Q: What does a mean-field microkinetic model on optB88-vdW//rev-vdW-DF2 (worse than guessing on published processes) give for thermal atomic layer deposition of CoSi from sequential pulses of cyclopentadienylcobalt dicarbonyl and Si₂H₆ on the Co/Si-terminated CoSi(100) surface (doses: 10 Pa for 2 s then 100 Pa for 10 s, with 5 s purges) (remark: this model missed its lab check; growth from the precursor alone may be false; the model has no sink for the precursor's carbon, so any that stays limits growth; self-limited growth, off the film's composition, with solid SiC favoured)?
A: The net Co loading per cycle at T = 400 °C is 0.96 atoms/nm² and the net Si loading per cycle at T = 400 °C is 1.9 atoms/nm².

Task: estimate the a mean-field microkinetic model on RPBE//rev-vdW-DF2 (worse than guessing on published processes) result for thermal ALD of CoSi2 on Si-terminated CoSi2(111) from Co2(CO)8, then Si2Cl6, then H2 (doses: 10 Pa for 2 s then 100 Pa for 10 s then 100 Pa for 10 s, with 5 s purges) (remark: this model missed its lab check; growth from the precursor alone may be false; the model has no sink for the precursor's carbon, so any that stays limits growth; no growth of CoSi2, with solid SiC favoured; that may be false, as this functional puts deposition too far uphill).
Answer: net Co loading per cycle at T = 100 °C 0.00 atoms/nm² and net Si loading per cycle at T = 100 °C 0.00 atoms/nm²

Task: estimate the a mean-field microkinetic model on r2SCAN+rVV10//rev-vdW-DF2 (worse than guessing on published processes) result for thermal ALD of Co on Co(0001) from CoCl2, then H2 (doses: 10 Pa for 2 s then 100 Pa for 10 s, with 5 s purges) (remark: this model missed its lab check; growth may be false or begin too cold, as the functionals may put it too far downhill; no growth of Co, with solid CoCl2 favoured; that may be false, as this functional puts deposition too far uphill).
Answer: net Co loading per cycle at T = 100 °C 0.00 atoms/nm² and net Co loading per cycle at T = 200 °C 0.0097 atoms/nm²